compound; symmetry; system; method; remark; log10 of the vacancies per host atom needed to trap half of the He (100 °C); log10 of the vacancies per host atom needed to trap half of the He (400 °C); log10 of the vacancies per host atom needed to trap half of the He (800 °C)
palladium silicide; P-62m; bound He–vacancy pair, with the vacancy on the Pd site,, energetically preferred site on the Pd sublattice; r²SCAN+rVV10 on rescaled r²SCAN geometries; not checked against measurements; -21.3; -12.1; -7.8